Simulation summary

F (CN = 4) neighboring Sr (HfO2 host, Δμ(O) = −1.6 eV) was studied in VASP (HSE06 single points, Freysoldt) (remark: Fermi level 2 eV below the conduction edge), where its E^f equals 0.400 eV.